Computed values

According to r2SCAN, YPt5 (space group Cmmm) has a plasma frequency of 4.43 eV, a rms Fermi velocity of 3.51 ×10⁵ m/s, a resistivity times mean free path of 10.7 ×10⁻¹⁶ Ω m², a lowest plasma frequency of 3.83 eV, a highest plasma frequency of 4.80 eV and a resistivity times mean free path along best axis of 9.49 ×10⁻¹⁶ Ω m².

At the r2SCAN level, ErSi2 (space group Cmcm) shows a plasma frequency of 5.15 eV, a rms Fermi velocity of 6.95 ×10⁵ m/s, a resistivity times mean free path of 14.1 ×10⁻¹⁶ Ω m², a lowest plasma frequency of 2.74 eV, a highest plasma frequency of 6.15 eV and a resistivity times mean free path along best axis of 10.6 ×10⁻¹⁶ Ω m².

According to r2SCAN, Co4Ir3 (space group P-1) has a plasma frequency of 4.97 eV, a rms Fermi velocity of 3.61 ×10⁵ m/s, a resistivity times mean free path of 8.40 ×10⁻¹⁶ Ω m², a lowest plasma frequency of 4.79 eV, a highest plasma frequency of 5.17 eV and a resistivity times mean free path along best axis of 7.88 ×10⁻¹⁶ Ω m².

According to r2SCAN, Sr2AuIn7 (space group P-4m2) has a plasma frequency of 4.38 eV, a rms Fermi velocity of 8.64 ×10⁵ m/s, a resistivity times mean free path of 23.3 ×10⁻¹⁶ Ω m², a lowest plasma frequency of 2.26 eV, a highest plasma frequency of 5.12 eV and a resistivity times mean free path along best axis of 17.5 ×10⁻¹⁶ Ω m².

According to r2SCAN, La2YNi2 (space group P4/mbm) has a plasma frequency of 2.78 eV, a rms Fermi velocity of 2.72 ×10⁵ m/s, a resistivity times mean free path of 18.8 ×10⁻¹⁶ Ω m², a lowest plasma frequency of 2.54 eV, a highest plasma frequency of 3.21 eV and a resistivity times mean free path along best axis of 14.9 ×10⁻¹⁶ Ω m².

At the r2SCAN level, Au4ZnAl (space group C2/c) shows a plasma frequency of 6.17 eV, a rms Fermi velocity of 9.85 ×10⁵ m/s, a resistivity times mean free path of 13.4 ×10⁻¹⁶ Ω m², a lowest plasma frequency of 5.41 eV, a highest plasma frequency of 6.70 eV and a resistivity times mean free path along best axis of 12.1 ×10⁻¹⁶ Ω m².

At the r2SCAN level, Ba2PtZn3Sn4 (space group P-4m2) shows a plasma frequency of 4.50 eV, a rms Fermi velocity of 7.36 ×10⁵ m/s, a resistivity times mean free path of 19.3 ×10⁻¹⁶ Ω m², a lowest plasma frequency of 2.70 eV, a highest plasma frequency of 5.17 eV and a resistivity times mean free path along best axis of 14.8 ×10⁻¹⁶ Ω m².

According to r2SCAN, Ti2Pd3Ag (space group P4/mmm) has a plasma frequency of 3.92 eV, a rms Fermi velocity of 3.22 ×10⁵ m/s, a resistivity times mean free path of 11.5 ×10⁻¹⁶ Ω m², a lowest plasma frequency of 3.52 eV, a highest plasma frequency of 4.10 eV and a resistivity times mean free path along best axis of 10.6 ×10⁻¹⁶ Ω m².

According to r2SCAN+rVV10, CsNiPu2Se4 (space group Cmcm) has a plasma frequency of 0.88 eV, a rms Fermi velocity of 1.51 ×10⁵ m/s, a resistivity times mean free path of 106 ×10⁻¹⁶ Ω m², a lowest plasma frequency of 0.52 eV, a highest plasma frequency of 1.06 eV and a resistivity times mean free path along best axis of 65.8 ×10⁻¹⁶ Ω m².

According to r2SCAN, Ti2V4Ge3C3 (space group C2/c) has a plasma frequency of 3.32 eV, a rms Fermi velocity of 3.04 ×10⁵ m/s, a resistivity times mean free path of 15.2 ×10⁻¹⁶ Ω m², a lowest plasma frequency of 2.10 eV, a highest plasma frequency of 3.86 eV and a resistivity times mean free path along best axis of 11.8 ×10⁻¹⁶ Ω m².

At the r2SCAN level, La3NiAl3Ge2 (space group P-62m) shows a plasma frequency of 2.16 eV, a rms Fermi velocity of 3.07 ×10⁵ m/s, a resistivity times mean free path of 35.1 ×10⁻¹⁶ Ω m², a lowest plasma frequency of 2.10 eV, a highest plasma frequency of 2.28 eV and a resistivity times mean free path along best axis of 31.2 ×10⁻¹⁶ Ω m².

According to r2SCAN, SrAg6In4 (space group P-6) has a plasma frequency of 5.49 eV, a rms Fermi velocity of 7.96 ×10⁵ m/s, a resistivity times mean free path of 13.9 ×10⁻¹⁶ Ω m², a lowest plasma frequency of 5.09 eV, a highest plasma frequency of 6.22 eV and a resistivity times mean free path along best axis of 11.9 ×10⁻¹⁶ Ω m².

At the r2SCAN level, La2Ni3Si5 (space group Ibam) shows a plasma frequency of 3.19 eV, a rms Fermi velocity of 4.58 ×10⁵ m/s, a resistivity times mean free path of 24.0 ×10⁻¹⁶ Ω m², a lowest plasma frequency of 2.40 eV, a highest plasma frequency of 3.63 eV and a resistivity times mean free path along best axis of 19.1 ×10⁻¹⁶ Ω m².

According to r2SCAN, Ti3Mo2Pt (space group P4/mmm) has a plasma frequency of 4.90 eV, a rms Fermi velocity of 3.89 ×10⁵ m/s, a resistivity times mean free path of 8.67 ×10⁻¹⁶ Ω m², a lowest plasma frequency of 4.02 eV, a highest plasma frequency of 5.28 eV and a resistivity times mean free path along best axis of 7.39 ×10⁻¹⁶ Ω m².

At the r2SCAN level, Hf2Bi (space group C2/m) shows a plasma frequency of 2.73 eV, a rms Fermi velocity of 4.14 ×10⁵ m/s, a resistivity times mean free path of 29.3 ×10⁻¹⁶ Ω m², a lowest plasma frequency of 2.26 eV, a highest plasma frequency of 3.05 eV and a resistivity times mean free path along best axis of 24.1 ×10⁻¹⁶ Ω m².

At the r2SCAN level, SrNi5Sb3 (space group Cmcm) shows a plasma frequency of 2.77 eV, a rms Fermi velocity of 3.20 ×10⁵ m/s, a resistivity times mean free path of 21.6 ×10⁻¹⁶ Ω m², a lowest plasma frequency of 2.22 eV, a highest plasma frequency of 3.16 eV and a resistivity times mean free path along best axis of 17.1 ×10⁻¹⁶ Ω m².

At the r2SCAN level, Ti2PtGa2 (space group P4/mbm) shows a plasma frequency of 2.22 eV, a rms Fermi velocity of 2.40 ×10⁵ m/s, a resistivity times mean free path of 25.8 ×10⁻¹⁶ Ω m², a lowest plasma frequency of 1.88 eV, a highest plasma frequency of 2.78 eV and a resistivity times mean free path along best axis of 17.8 ×10⁻¹⁶ Ω m².

According to r2SCAN, Mn4FeRh5 (space group P4/mmm) has a plasma frequency of 4.69 eV, a rms Fermi velocity of 4.35 ×10⁵ m/s, a resistivity times mean free path of 12.0 ×10⁻¹⁶ Ω m², a lowest plasma frequency of 4.35 eV, a highest plasma frequency of 4.85 eV and a resistivity times mean free path along best axis of 10.7 ×10⁻¹⁶ Ω m².

According to r2SCAN, Sr2RhAuC (space group P4/mmm) has a plasma frequency of 4.37 eV, a rms Fermi velocity of 7.40 ×10⁵ m/s, a resistivity times mean free path of 19.6 ×10⁻¹⁶ Ω m², a lowest plasma frequency of 2.25 eV, a highest plasma frequency of 6.86 eV and a resistivity times mean free path along best axis of 8.11 ×10⁻¹⁶ Ω m².

According to r2SCAN+rVV10, AlCrTe4 (space group P2/m) has a plasma frequency of 3.07 eV, a rms Fermi velocity of 3.93 ×10⁵ m/s, a resistivity times mean free path of 21.7 ×10⁻¹⁶ Ω m², a lowest plasma frequency of 2.43 eV, a highest plasma frequency of 3.74 eV and a resistivity times mean free path along best axis of 15.0 ×10⁻¹⁶ Ω m².

At the r2SCAN level, Ca2Ir4SnGe3 (space group P-4m2) shows a plasma frequency of 3.70 eV, a rms Fermi velocity of 5.01 ×10⁵ m/s, a resistivity times mean free path of 19.2 ×10⁻¹⁶ Ω m², a lowest plasma frequency of 2.13 eV, a highest plasma frequency of 4.27 eV and a resistivity times mean free path along best axis of 14.6 ×10⁻¹⁶ Ω m².

According to r2SCAN, NbPd2Pt (space group I4/mmm) has a plasma frequency of 4.83 eV, a rms Fermi velocity of 5.26 ×10⁵ m/s, a resistivity times mean free path of 12.0 ×10⁻¹⁶ Ω m², a lowest plasma frequency of 3.84 eV, a highest plasma frequency of 5.25 eV and a resistivity times mean free path along best axis of 10.1 ×10⁻¹⁶ Ω m².

At the r2SCAN level, YCoZn (space group C2/m) shows a plasma frequency of 3.31 eV, a rms Fermi velocity of 3.63 ×10⁵ m/s, a resistivity times mean free path of 18.5 ×10⁻¹⁶ Ω m², a lowest plasma frequency of 2.78 eV, a highest plasma frequency of 4.05 eV and a resistivity times mean free path along best axis of 13.3 ×10⁻¹⁶ Ω m².

At the r2SCAN level, Ca2YAg2Al7 (space group R-3m) shows a plasma frequency of 4.27 eV, a rms Fermi velocity of 6.16 ×10⁵ m/s, a resistivity times mean free path of 18.0 ×10⁻¹⁶ Ω m², a lowest plasma frequency of 3.23 eV, a highest plasma frequency of 4.70 eV and a resistivity times mean free path along best axis of 14.9 ×10⁻¹⁶ Ω m².

According to r2SCAN+rVV10, InSn3Te4 (space group P4/mmm) has a plasma frequency of 2.58 eV, a rms Fermi velocity of 6.39 ×10⁵ m/s, a resistivity times mean free path of 50.1 ×10⁻¹⁶ Ω m², a lowest plasma frequency of 1.93 eV, a highest plasma frequency of 2.85 eV and a resistivity times mean free path along best axis of 40.5 ×10⁻¹⁶ Ω m².

At the r2SCAN+rVV10 level, Ba2InTeS5 (space group Cmc21) shows a plasma frequency of 1.85 eV, a rms Fermi velocity of 7.53 ×10⁵ m/s, a resistivity times mean free path of 108 ×10⁻¹⁶ Ω m², a lowest plasma frequency of 0.05 eV, a highest plasma frequency of 3.21 eV and a resistivity times mean free path along best axis of 36.1 ×10⁻¹⁶ Ω m².

According to r2SCAN, Sr3In8Ge3 (space group Immm) has a plasma frequency of 3.55 eV, a rms Fermi velocity of 5.76 ×10⁵ m/s, a resistivity times mean free path of 24.2 ×10⁻¹⁶ Ω m², a lowest plasma frequency of 3.03 eV, a highest plasma frequency of 4.40 eV and a resistivity times mean free path along best axis of 17.3 ×10⁻¹⁶ Ω m².

According to r2SCAN, CaYNi8C2 (space group P6/mmm) has a plasma frequency of 3.07 eV, a rms Fermi velocity of 2.24 ×10⁵ m/s, a resistivity times mean free path of 13.3 ×10⁻¹⁶ Ω m², a lowest plasma frequency of 2.60 eV, a highest plasma frequency of 3.85 eV and a resistivity times mean free path along best axis of 8.80 ×10⁻¹⁶ Ω m².

At the r2SCAN level, UCo5 (space group R-3m) shows a plasma frequency of 2.42 eV, a rms Fermi velocity of 1.90 ×10⁵ m/s, a resistivity times mean free path of 21.2 ×10⁻¹⁶ Ω m², a lowest plasma frequency of 1.88 eV, a highest plasma frequency of 2.66 eV and a resistivity times mean free path along best axis of 17.8 ×10⁻¹⁶ Ω m².

At the r2SCAN level, Ta5Nb4Pt (space group P4/mmm) shows a plasma frequency of 5.80 eV, a rms Fermi velocity of 4.64 ×10⁵ m/s, a resistivity times mean free path of 7.36 ×10⁻¹⁶ Ω m², a lowest plasma frequency of 4.47 eV, a highest plasma frequency of 6.36 eV and a resistivity times mean free path along best axis of 6.08 ×10⁻¹⁶ Ω m².

At the r2SCAN level, Ti3MoN4 (space group Pm-3m) shows a plasma frequency of 7.48 eV, a rms Fermi velocity of 6.18 ×10⁵ m/s and a resistivity times mean free path of 5.59 ×10⁻¹⁶ Ω m².

At the r2SCAN level, LaZn3Al (space group Cmme) shows a plasma frequency of 4.71 eV, a rms Fermi velocity of 5.89 ×10⁵ m/s, a resistivity times mean free path of 14.5 ×10⁻¹⁶ Ω m², a lowest plasma frequency of 4.41 eV, a highest plasma frequency of 5.00 eV and a resistivity times mean free path along best axis of 13.7 ×10⁻¹⁶ Ω m².